Relaxed structures from a DFT study of SiH2Cl2 adsorbed on Cu(100), with half a layer of Cl in fourfold hollows (c(2×2))

They can include metastable forms and reference structures, such as a clean host or a free molecule. Learned potentials proposed many of the starting structures, and made any amorphous part.

A slab (Cl10Cu64H2Si), relaxed in r2SCAN+rVV10 with the first 32 atoms held:
77
Lattice="10.07 0 0 0 10.07 0 0 0 28" pbc="T T F"
Cu 1.259 1.259 5
Cu 3.776 1.259 5
Cu 6.294 1.259 5
Cu 8.811 1.259 5
Cu 1.259 3.776 5
Cu 3.776 3.776 5
Cu 6.294 3.776 5
Cu 8.811 3.776 5
Cu 1.259 6.294 5
Cu 3.776 6.294 5
Cu 6.294 6.294 5
Cu 8.811 6.294 5
Cu 1.259 8.811 5
Cu 3.776 8.811 5
Cu 6.294 8.811 5
Cu 8.811 8.811 5
Cu 0 0 6.78
Cu 2.518 0 6.78
Cu 5.035 0 6.78
Cu 7.553 0 6.78
Cu 0 2.518 6.78
Cu 2.518 2.518 6.78
Cu 5.035 2.518 6.78
Cu 7.553 2.518 6.78
Cu 0 5.035 6.78
Cu 2.518 5.035 6.78
Cu 5.035 5.035 6.78
Cu 7.553 5.035 6.78
Cu 0 7.553 6.78
Cu 2.518 7.553 6.78
Cu 5.035 7.553 6.78
Cu 7.553 7.553 6.78
Cu 1.259 1.259 8.582
Cu 3.777 1.259 8.569
Cu 6.293 1.259 8.584
Cu 8.81 1.259 8.568
Cu 1.259 3.777 8.568
Cu 3.777 3.777 8.583
Cu 6.294 3.776 8.569
Cu 8.811 3.777 8.583
Cu 1.259 6.295 8.584
Cu 3.776 6.293 8.568
Cu 6.294 6.294 8.583
Cu 8.812 6.294 8.569
Cu 1.259 8.811 8.569
Cu 3.776 8.812 8.582
Cu 6.295 8.812 8.568
Cu 8.811 8.811 8.583
Cu 2.518 0 10.365
Cu 5.035 0.001 10.366
Cu 7.552 0.001 10.366
Cu 2.519 2.519 10.364
Cu 5.035 2.517 10.368
Cu 7.552 2.518 10.367
Cu 10.068 2.52 10.361
Cu 0 5.036 10.367
Cu 2.517 5.036 10.366
Cu 5.035 5.035 10.366
Cu 7.553 5.035 10.367
Cu 0.001 7.553 10.368
Cu 2.517 7.553 10.366
Cu 5.037 7.551 10.363
Cu 7.553 7.553 10.366
Cu -0.001 10.069 10.364
Cl 1.252 1.266 12.008
Cl 6.295 1.262 12.021
Cl 3.774 3.781 12.017
Cl 8.813 3.775 12.023
Cl 1.257 6.293 12.021
Cl 6.297 6.291 12.02
Cl 3.786 8.803 12.004
Cl 8.806 8.814 12.017
Cl 3.709 1.176 14.763
Cl 1.337 8.874 14.759
H 0.895 1.617 15.164
Si 1.903 0.609 15.531
H 2.05 0.46 16.988

A slab (Cl10Cu64H2Si), relaxed in r2SCAN+rVV10 with the first 32 atoms held:
77
Lattice="10.07 0 0 0 10.07 0 0 0 28" pbc="T T F"
Cu 1.259 1.259 5
Cu 3.776 1.259 5
Cu 6.294 1.259 5
Cu 8.811 1.259 5
Cu 1.259 3.776 5
Cu 3.776 3.776 5
Cu 6.294 3.776 5
Cu 8.811 3.776 5
Cu 1.259 6.294 5
Cu 3.776 6.294 5
Cu 6.294 6.294 5
Cu 8.811 6.294 5
Cu 1.259 8.811 5
Cu 3.776 8.811 5
Cu 6.294 8.811 5
Cu 8.811 8.811 5
Cu 0 0 6.78
Cu 2.518 0 6.78
Cu 5.035 0 6.78
Cu 7.553 0 6.78
Cu 0 2.518 6.78
Cu 2.518 2.518 6.78
Cu 5.035 2.518 6.78
Cu 7.553 2.518 6.78
Cu 0 5.035 6.78
Cu 2.518 5.035 6.78
Cu 5.035 5.035 6.78
Cu 7.553 5.035 6.78
Cu 0 7.553 6.78
Cu 2.518 7.553 6.78
Cu 5.035 7.553 6.78
Cu 7.553 7.553 6.78
Cu 1.259 1.259 8.582
Cu 3.776 1.259 8.569
Cu 6.294 1.259 8.584
Cu 8.811 1.259 8.568
Cu 1.259 3.777 8.568
Cu 3.777 3.776 8.584
Cu 6.294 3.776 8.569
Cu 8.811 3.777 8.583
Cu 1.259 6.295 8.584
Cu 3.777 6.293 8.568
Cu 6.294 6.294 8.583
Cu 8.812 6.295 8.569
Cu 1.259 8.812 8.569
Cu 3.776 8.812 8.581
Cu 6.295 8.812 8.568
Cu 8.812 8.811 8.584
Cu 0 -0.001 10.365
Cu 2.518 0 10.367
Cu 5.035 0.002 10.366
Cu 7.552 0.001 10.366
Cu 2.519 2.519 10.365
Cu 5.035 2.517 10.368
Cu 7.552 2.518 10.367
Cu 10.068 2.52 10.361
Cu 0 5.037 10.367
Cu 2.518 5.036 10.366
Cu 5.036 5.035 10.367
Cu 7.553 5.035 10.366
Cu 0.001 7.554 10.368
Cu 2.517 7.553 10.366
Cu 5.037 7.551 10.362
Cu 7.554 7.553 10.366
Cl 1.25 1.271 12.011
Cl 6.296 1.262 12.022
Cl 3.777 3.784 12.018
Cl 8.812 3.776 12.021
Cl 1.256 6.292 12.022
Cl 6.3 6.293 12.02
Cl 3.789 8.8 12.002
Cl 8.807 8.815 12.018
Cl 3.752 1.132 14.734
Cl 1.382 8.826 14.726
H 0.975 1.529 15.368
Si 2.006 0.5 15.585
H 2.257 0.244 17.014

A slab (Cl10Cu64H2Si), relaxed in r2SCAN+rVV10 with the first 32 atoms held:
77
Lattice="10.07 0 0 0 10.07 0 0 0 28" pbc="T T F"
Cu 1.259 1.259 5
Cu 3.776 1.259 5
Cu 6.294 1.259 5
Cu 8.811 1.259 5
Cu 1.259 3.776 5
Cu 3.776 3.776 5
Cu 6.294 3.776 5
Cu 8.811 3.776 5
Cu 1.259 6.294 5
Cu 3.776 6.294 5
Cu 6.294 6.294 5
Cu 8.811 6.294 5
Cu 1.259 8.811 5
Cu 3.776 8.811 5
Cu 6.294 8.811 5
Cu 8.811 8.811 5
Cu 0 0 6.78
Cu 2.518 0 6.78
Cu 5.035 0 6.78
Cu 7.553 0 6.78
Cu 0 2.518 6.78
Cu 2.518 2.518 6.78
Cu 5.035 2.518 6.78
Cu 7.553 2.518 6.78
Cu 0 5.035 6.78
Cu 2.518 5.035 6.78
Cu 5.035 5.035 6.78
Cu 7.553 5.035 6.78
Cu 0 7.553 6.78
Cu 2.518 7.553 6.78
Cu 5.035 7.553 6.78
Cu 7.553 7.553 6.78
Cu 1.259 1.259 8.583
Cu 3.777 1.259 8.568
Cu 6.295 1.259 8.583
Cu 8.812 1.259 8.568
Cu 1.259 3.775 8.567
Cu 3.777 3.776 8.583
Cu 6.294 3.777 8.568
Cu 8.811 3.775 8.582
Cu 1.259 6.294 8.58
Cu 3.777 6.294 8.568
Cu 6.293 6.294 8.584
Cu 8.81 6.294 8.566
Cu 1.259 8.813 8.567
Cu 3.777 8.812 8.583
Cu 6.294 8.811 8.568
Cu 8.811 8.813 8.582
Cu 0.001 0.001 10.367
Cu 2.518 0.001 10.366
Cu 5.037 0.001 10.365
Cu 7.554 0 10.366
Cu 0.001 2.517 10.367
Cu 2.518 2.517 10.366
Cu 5.037 2.517 10.364
Cu 7.554 2.518 10.366
Cu 2.518 5.034 10.363
Cu 5.035 5.036 10.367
Cu 7.552 5.035 10.366
Cu 10.068 5.032 10.359
Cu 2.518 7.554 10.363
Cu 5.035 7.552 10.367
Cu 7.552 7.553 10.366
Cu 10.068 7.556 10.359
Cl 1.263 1.26 12.021
Cl 6.297 1.259 12.019
Cl 3.783 3.773 12.016
Cl 8.814 3.777 12.019
Cl 1.25 6.294 11.997
Cl 6.299 6.294 12.023
Cl 3.783 8.815 12.016
Cl 8.815 8.811 12.018
H 3.818 6.288 13.867
Si 3.04 6.29 15.118
Cl 1.867 4.618 15.162
Cl 1.878 7.969 15.164
H 3.896 6.285 16.317

A slab (Cl10Cu64H2Si), relaxed in r2SCAN+rVV10 with the first 32 atoms held:
77
Lattice="10.07 0 0 0 10.07 0 0 0 28" pbc="T T F"
Cu 1.259 1.259 5
Cu 3.776 1.259 5
Cu 6.294 1.259 5
Cu 8.811 1.259 5
Cu 1.259 3.776 5
Cu 3.776 3.776 5
Cu 6.294 3.776 5
Cu 8.811 3.776 5
Cu 1.259 6.294 5
Cu 3.776 6.294 5
Cu 6.294 6.294 5
Cu 8.811 6.294 5
Cu 1.259 8.811 5
Cu 3.776 8.811 5
Cu 6.294 8.811 5
Cu 8.811 8.811 5
Cu 0 0 6.78
Cu 2.518 0 6.78
Cu 5.035 0 6.78
Cu 7.553 0 6.78
Cu 0 2.518 6.78
Cu 2.518 2.518 6.78
Cu 5.035 2.518 6.78
Cu 7.553 2.518 6.78
Cu 0 5.035 6.78
Cu 2.518 5.035 6.78
Cu 5.035 5.035 6.78
Cu 7.553 5.035 6.78
Cu 0 7.553 6.78
Cu 2.518 7.553 6.78
Cu 5.035 7.553 6.78
Cu 7.553 7.553 6.78
Cu 1.258 1.258 8.583
Cu 3.777 1.256 8.567
Cu 6.296 1.258 8.583
Cu 8.812 1.259 8.57
Cu 1.257 3.777 8.568
Cu 3.777 3.776 8.579
Cu 6.296 3.777 8.568
Cu 8.812 3.776 8.585
Cu 1.258 6.294 8.584
Cu 3.777 6.295 8.568
Cu 6.295 6.294 8.583
Cu 8.812 6.294 8.569
Cu 1.259 8.811 8.569
Cu 3.777 8.811 8.585
Cu 6.294 8.812 8.569
Cu 8.812 8.812 8.585
Cu 0.001 0.001 10.368
Cu 2.518 -0.001 10.368
Cu 5.036 0 10.368
Cu 7.553 0.001 10.369
Cu -0.001 2.518 10.37
Cu 2.514 2.514 10.358
Cu 5.039 2.514 10.358
Cu 7.554 2.518 10.37
Cu 0 5.035 10.369
Cu 2.516 5.036 10.362
Cu 5.038 5.036 10.361
Cu 7.554 5.035 10.368
Cu 0.001 7.553 10.368
Cu 2.518 7.552 10.369
Cu 5.035 7.552 10.367
Cu 7.554 7.554 10.366
Cl 1.261 1.261 12.02
Cl 6.294 1.261 12.021
Cl 3.777 3.766 11.989
Cl 8.812 3.779 12.023
Cl 1.261 6.294 12.022
Cl 6.298 6.298 12.017
Cl 3.778 8.812 12.025
Cl 8.813 8.812 12.021
H 3.851 6.221 13.999
Cl 5.55 4.168 15.087
Cl 2.196 4.195 15.193
Si 3.884 5.346 15.186
H 3.931 6.104 16.447

A slab (Cl10Cu64H2Si), relaxed in rev-vdW-DF2 with the first 32 atoms held:
77
Lattice="10.204 0 0 0 10.204 0 0 0 28.3724" pbc="T T F"
Cu 1.276 1.276 5.066
Cu 3.826 1.276 5.066
Cu 6.378 1.276 5.066
Cu 8.928 1.276 5.066
Cu 1.276 3.826 5.066
Cu 3.826 3.826 5.066
Cu 6.378 3.826 5.066
Cu 8.928 3.826 5.066
Cu 1.276 6.378 5.066
Cu 3.826 6.378 5.066
Cu 6.378 6.378 5.066
Cu 8.928 6.378 5.066
Cu 1.276 8.928 5.066
Cu 3.826 8.928 5.066
Cu 6.378 8.928 5.066
Cu 8.928 8.928 5.066
Cu 0 0 6.87
Cu 2.551 0 6.87
Cu 5.102 0 6.87
Cu 7.653 0 6.87
Cu 0 2.551 6.87
Cu 2.551 2.551 6.87
Cu 5.102 2.551 6.87
Cu 7.653 2.551 6.87
Cu 0 5.102 6.87
Cu 2.551 5.102 6.87
Cu 5.102 5.102 6.87
Cu 7.653 5.102 6.87
Cu 0 7.653 6.87
Cu 2.551 7.653 6.87
Cu 5.102 7.653 6.87
Cu 7.653 7.653 6.87
Cu 1.276 1.275 8.691
Cu 3.827 1.276 8.679
Cu 6.377 1.276 8.694
Cu 8.928 1.276 8.678
Cu 1.276 3.828 8.678
Cu 3.827 3.827 8.693
Cu 6.378 3.826 8.68
Cu 8.928 3.828 8.693
Cu 1.276 6.378 8.694
Cu 3.827 6.377 8.679
Cu 6.378 6.378 8.693
Cu 8.929 6.378 8.68
Cu 1.276 8.928 8.679
Cu 3.827 8.929 8.691
Cu 6.378 8.929 8.679
Cu 8.929 8.928 8.693
Cu 2.552 -0.001 10.492
Cu 5.102 0.002 10.493
Cu 7.653 0 10.494
Cu 2.554 2.552 10.491
Cu 5.102 2.55 10.496
Cu 7.652 2.552 10.494
Cu 10.202 2.554 10.487
Cu 0 5.103 10.494
Cu 2.551 5.103 10.494
Cu 5.103 5.101 10.494
Cu 7.654 5.102 10.494
Cu 0.001 7.654 10.496
Cu 2.55 7.653 10.493
Cu 5.104 7.651 10.49
Cu 7.654 7.653 10.494
Cu -0.001 10.202 10.491
Cl 1.268 1.284 12.147
Cl 3.84 8.916 12.143
Cl 6.382 1.278 12.163
Cl 3.825 3.832 12.16
Cl 8.932 3.824 12.165
Cl 1.274 6.374 12.163
Cl 6.383 6.373 12.162
Cl 8.924 8.931 12.16
Cl 3.773 1.169 14.937
Cl 1.388 8.984 14.937
H 0.941 1.611 15.333
Si 1.954 0.599 15.712
H 2.104 0.449 17.178

A slab (Cl10Cu64H2Si), relaxed in vdW-DF2 with the first 32 atoms held:
77
Lattice="10.6168 0 0 0 10.6168 0 0 0 29.5204" pbc="T T F"
Cu 1.327 1.327 5.272
Cu 3.981 1.327 5.272
Cu 6.636 1.327 5.272
Cu 9.289 1.327 5.272
Cu 1.327 3.981 5.272
Cu 3.981 3.981 5.272
Cu 6.636 3.981 5.272
Cu 9.289 3.981 5.272
Cu 1.327 6.636 5.272
Cu 3.981 6.636 5.272
Cu 6.636 6.636 5.272
Cu 9.289 6.636 5.272
Cu 1.327 9.289 5.272
Cu 3.981 9.289 5.272
Cu 6.636 9.289 5.272
Cu 9.289 9.289 5.272
Cu 0 0 7.148
Cu 2.655 0 7.148
Cu 5.308 0 7.148
Cu 7.963 0 7.148
Cu 0 2.655 7.148
Cu 2.655 2.655 7.148
Cu 5.308 2.655 7.148
Cu 7.963 2.655 7.148
Cu 0 5.308 7.148
Cu 2.655 5.308 7.148
Cu 5.308 5.308 7.148
Cu 7.963 5.308 7.148
Cu 0 7.963 7.148
Cu 2.655 7.963 7.148
Cu 5.308 7.963 7.148
Cu 7.963 7.963 7.148
Cu 1.326 1.327 9.038
Cu 3.983 1.33 9.039
Cu 6.636 1.326 9.044
Cu 9.288 1.329 9.039
Cu 1.327 3.986 9.039
Cu 3.983 3.981 9.043
Cu 6.635 3.983 9.041
Cu 9.287 3.982 9.044
Cu 1.328 6.635 9.044
Cu 3.981 6.636 9.04
Cu 6.634 6.636 9.044
Cu 9.29 6.638 9.041
Cu 1.326 9.29 9.04
Cu 3.981 9.289 9.037
Cu 6.637 9.292 9.04
Cu 9.29 9.287 9.043
Cu 0.003 -0.001 10.901
Cu 2.653 0.002 10.898
Cu 5.312 0.008 10.903
Cu 7.958 0.004 10.908
Cu 2.663 2.66 10.899
Cu 5.303 2.657 10.909
Cu 7.964 2.659 10.908
Cu 10.609 2.661 10.895
Cu 0.003 5.314 10.908
Cu 2.65 5.313 10.908
Cu 5.312 5.311 10.908
Cu 7.96 5.31 10.907
Cu 2.654 7.967 10.904
Cu 5.309 7.962 10.9
Cu 7.968 7.967 10.908
Cu 10.613 7.967 10.909
Cl 1.326 1.381 12.63
Cl 4.02 9.303 12.624
Cl 6.634 1.391 12.656
Cl 3.973 4.045 12.653
Cl 9.31 4.019 12.656
Cl 1.319 6.693 12.657
Cl 6.663 6.664 12.653
Cl 9.281 9.354 12.653
Cl 3.94 1.195 15.4
Cl 1.517 9.402 15.411
H 1.115 1.615 15.91
Si 2.128 0.598 16.225
H 2.324 0.407 17.669
